DFT results

Formula	System	Theory	Remark	Core-level C 1s binding energy (from the vacuum level of the adsorbate-free surface, calibrated to one measured line) [eV]
low-quartz SiO2(0001), bare, siloxane-terminated	C atom (in C3H8N; bonded to 3 H and C) of the adsorbed product of the step Hf(NEtMe)4 → Hf(NEtMe)3* + NEtMe*, surface coverage 0.70 nm⁻²	HSE06 ΔSCF on r2SCAN+rVV10 geometries	its lab check passed, but had no case like this; the product may have lower forms	290.92
hydroxylated monoclinic HfO2(-111), with 2.3 terminal OH and 2.3 bridging OH per nm²	C atom (in C16H40N4Ta; bonded to 2 H, N and C; one of 6 alike) of reacted Ta(NtBu)(NEt2)3 (turned into C16H40N4Ta (with H from the slab, on O)), coverage 0.57 per nm²	HSE06 ΔSCF on r2SCAN+rVV10 geometries	its lab check passed, but had no case like this; other products may be lower	290.37